Hg₄SSe₂Te [P4mm]
functional: PET-MAD-S 1.6 (machine-learned potential)
remark: without LO-TO splitting
highest-frequency Γ mode without LO–TO splitting: 203 cm⁻¹

LaZnGe [P6₃/mmc]
functional: DFT (r2SCAN)
remark: without LO-TO splitting
highest-frequency Γ mode without LO–TO splitting: 242 cm⁻¹

Ba₄Hf₃O₁₀ [I4/mmm]
functional: MACE-MPA-0 (machine-learned potential)
remark: without LO-TO splitting
highest-frequency Γ mode without LO–TO splitting: 702 cm⁻¹

Pt₄Co₄Al [I4/mmm]
functional: DFT-PBEsol
remark: without LO-TO splitting
highest-frequency Γ mode without LO–TO splitting: 344 cm⁻¹